Simulation summary

Crystal  Space group  Case  Functional  Remark  Result
MoNi3Ru4  Pmm2, no. 25  Co_{Ru} (next to 4 Mo, 4 Ni and 4 Ru), 1/16 substitution  PBEsol  -  substitution energy 0.06 eV
MgSe4V2(010) slab  C2/m, no. 12  film thickness 8.5 Å  PBEsol  -  WF 4.73 eV
Pt2SnSr2(100) slab  C2/c, no. 15  film thickness 9.8 Å  r2SCAN+SOC  -  WF 2.66 eV
Br6Fr2Nb(111) slab  Fm-3m, no. 225  film thickness 12.4 Å  optB86b-vdW  doubtful: it includes the strain energy of another functional's geometry  E_surf 0.18 J/m²
BeC16Mg7  Immm, no. 71  middle pair  HISS  doubtful: it includes the strain energy of another functional's geometry  energy change ΔE on forming the pair from isolated defects -0.290 eV
cubic perovskite strontium ferrate(IV)  Pm-3m, no. 221  Rh_{Fe}, doped with 25% rhodium  PBEsol  -  unit cell dimension a 3.816 Å; average bond length at the dopant site (6 nearest neighbors) 1.968 Å; change in cell volume per atom 2.312 %
AgCoY2(110) slab  P4/mmm, no. 123  film thickness 7.1 Å  PBEsol  -  WF 3.41 eV
AsFe3  P63/mmc, no. 194  -  PBEsol  -  E_f -0.02 eV/atom
iron monoboride(100) slab  Cmcm, no. 63  film thickness 7.1 Å  PET-OMat-S (machine-learned potential)  -  E_surf 3.15 J/m²
Bi3KMg4  P4/mmm, no. 123  -  r2SCAN  -  unit cell dimension a 4.777 Å; c lattice constant 11.29 Å
Mg2YAs2  P-3m1  -  PBEsol  -  lowest zone-center optical phonon frequency (negative if imaginary) 126.8 cm⁻¹
Bi2F8Ni  -  Pb_{Bi} in a sheet, 1/6 substitution  SCAN+rVV10  not the ground state  ionization potential 8.18 eV